According to PBEsol on HSE06 geometries, fluorine at the oxygen position paired with fluorine at the oxygen position in HfO₂ (hafnium(IV) oxide) (No. 29) (charge +1, spin 1/2, on the O site with 3 Hf at a mean 2.10 Å and the O site with 3 Hf at a mean 2.10 Å, about C1 symmetry, nucleus: Hf with 7 O at 2.07 to 2.25 Å, 3.18 Å from the atom with the most spin) (remark: hardly checked against measurements for such a metal; this charge is never the stable one; the electron may be partly the host's own; the orbital term is left out, and may be large; the isotropic part lacks core polarization) has an isotropic ¹⁷⁷Hf hyperfine coupling a of -1.65 MHz and an axial ¹⁷⁷Hf hyperfine coupling b (A∥ = a + 2b) of 8.03 MHz.